{"formula": "monoclinic Y₂Sc₂InGaN₆", "sg": "C2", "xc": "GGA-PBEsol", "theoretical density [g/cm³]": 6.030, "mean nearest-neighbour distance [Å]": 2.199, "a [Å]": 5.661, "cell length b [Å]": 9.764, "unit cell dimension c [Å]": 5.662, "lattice angle β of the conventional cell [degrees]": 109.3}
{"formula": "trigonal CdSnPbCl₆", "sg": "P312", "xc": "PET-OMat-S (machine-learned potential)", "formation energy [eV/atom]": -1.23}
{"formula": "HfO2", "sg": "Pca21", "case": "(100) surface, 7.8 Å film", "xc": "rVV10", "conduction band minimum below the vacuum level [eV]": 3.40, "measured": "HfO2 (phase not stated): electron affinity = 2.7 eV"}
{"formula": "monoclinic SnGe₃Si₂N₈", "sg": "Pm", "case": "Ge-site In (In_{Ge}) (site 2 of 3), 1 in 6", "xc": "r²SCAN", "a [Å]": 8.108, "cell length b [Å]": 3.102, "unit cell dimension c [Å]": 8.186, "average distance from the dopant site to its 4 nearest neighbors [Å]": 2.028, "change in average atomic volume [%]": 3.296}
{"formula": "B2CS", "case": "sheet", "xc": "GGA-PBE", "a [Å]": 2.862, "mean nearest-neighbour distance [Å]": 1.708, "separation of the outermost nuclei along the surface normal [Å]": 2.703, "average distance d_avg from S to the 3 nearest atoms [Å]": 1.891}
{"formula": "rhombohedral AgNaBr₂", "sg": "R3̄m", "case": "Br-site I (I_{Br}), 1 in 14", "xc": "revTPSS", "remark": "doubtful: it includes the strain energy of another functional's geometry", "substitution energy [eV]": 0.43}
{"formula": "tetragonal In₂WO₆", "sg": "P4₂/mnm", "case": "(001) surface plane, 9.6 Å film", "xc": "HSE", "conduction band minimum below the vacuum level [eV]": 2.96}
{"formula": "orthorhombic ordered Hf₀.₇₅Zr₀.₂₅N", "sg": "Imm2", "xc": "r²SCAN", "density of states within about 0.4 eV of the Fermi energy [states/eV per atom]": 0.223}
{"formula": "orthorhombic AlInGa₄As₆", "sg": "C222", "xc": "B3LYP", "calculated band gap [eV]": 1.24}
{"formula": "MgZn3O4", "sg": "Pm-3m", "xc": "PET-OMat-S (machine-learned potential)", "bulk modulus [GPa]": 157}
{"formula": "tetragonal ordered InP₀.₈As₀.₂", "sg": "I4̄m2", "case": "(100) surface plane, 4.2 Å film", "xc": "MACE-MPA-0 (machine-learned potential)", "surface energy per unit area [J m⁻²]": 0.47}
{"formula": "monoclinic SnSi₅", "sg": "P2₁/m", "case": "neutral Sn vacancy (V_{Sn}), 24-atom cell", "xc": "GGA-PBEsol", "calculated E_LUMO − E_HOMO [eV]": 0.000}
{"formula": "BaClBr", "sg": "P4/nmm", "xc": "GGA-PBE", "formation energy [eV/atom]": -2.47}
{"formula": "monoclinic Hg₇Se₂Te₅", "sg": "Cm", "xc": "r²SCAN", "V/N [Å³/atom]": 33.8}
{"formula": "hexagonal SrCuP", "sg": "P6₃/mmc", "xc": "r²SCAN", "density of states within about 0.4 eV of the Fermi energy [states/eV per atom]": 0.100}
{"formula": "antifluorite Mg₂Sn", "case": "(111) surface plane, 3.9 Å film", "xc": "revPBE", "remark": "doubtful: it includes the strain energy of another functional's geometry", "surface energy per unit area [J m⁻²]": 0.50}
{"formula": "ordered As₂S₁.₅Se₁.₅", "case": "neutral Se vacancy (V_{Se}) (site 3 of 3) in a sheet, 30-atom cell, from the pure elements", "xc": "PET-OMAD-S (machine-learned potential)", "defect formation enthalpy ΔHf [eV]": 1.10}
{"formula": "GeSi2", "sg": "C2/m", "case": "(001) surface, 11.5 Å film, hydrogen-capped", "xc": "HSE06@PBE", "calculated smallest direct gap [eV]": 1.764}
{"formula": "orthorhombic YAl₄N₅", "sg": "Immm", "xc": "GGA-PBEsol", "CBM effective mass [mₑ]": 0.44}
{"formula": "orthorhombic ScTi₂N₃", "sg": "Immm", "xc": "GGA-PBE", "theoretical density [g/cm³]": 4.983, "mean nearest-neighbour distance [Å]": 2.141, "a [Å]": 3.058, "cell length b [Å]": 4.338, "unit cell dimension c [Å]": 9.179, "average distance d_avg from Ti to the 6 nearest atoms [Å]": 2.152}
{"formula": "ZrOsP", "sg": "P-62m", "case": "Ta substituting for Zr, 16.7% Ta", "xc": "GGA-PBE", "density of states within about 0.4 eV of the Fermi energy [states/eV per atom]": 0.439}
{"formula": "orthorhombic Sc₂AlN₃", "sg": "Immm", "case": "(001) surface plane, 9.2 Å film", "xc": "GGA-PBE", "remark": "doubtful: it includes the strain energy of another functional's geometry", "surface energy per unit area [J m⁻²]": 2.50}
{"formula": "trigonal InGa₂Sb₂Bi", "sg": "P3m1", "xc": "GGA-PBEsol", "remark": "doubtful", "density of states within about 0.2 eV of the Fermi energy [states/eV per atom]": 0.044}
{"formula": "tetragonal ordered RbCl₀.₅I₀.₅", "sg": "P4/mmm", "case": "(110) surface plane, 5.8 Å film", "xc": "HSE06@PBE", "E_vac − E_VBM [eV]": 6.06}